Calculated properties

compound	symmetry	case	functional	remark	surface energy σ [J m⁻²]
(110) half-Heusler NiScSb surface	-	film thickness 6.4 Å	LDA	doubtful: it includes the strain energy of another functional's geometry	1.84
(11-20) Al5PAs3Sb surface	R3m, no. 160	film thickness 4.1 Å	GGA-PBE	-	0.51
Ta-Nb compound TaNb3	Fm-3m, no. 225	(110) surface, film thickness 7.0 Å	PET-OMAD-S (machine-learned potential)	-	2.19
Li-Sn compound Li2Sn5	P4/mbm, no. 127	(100) surface, film thickness 15.3 Å	PBE+D3(BJ)	-	0.74
CuAs2	Pnnm	(100) surface, 11.9 Å film	PW91	doubtful: it includes the strain energy of another functional's geometry	0.92
(100) Fe2BaPAs surface	I4mm, no. 107	film thickness 5.8 Å	PET-OMat-S (machine-learned potential)	-	1.12
(111) L12 Al3Li surface	-	film thickness 11.6 Å	PBE+D3	doubtful: it includes the strain energy of another functional's geometry	1.09
(100) InAg2N2I surface	I-4m2, no. 119	film thickness 8.5 Å	GGA-PBEsol	-	0.59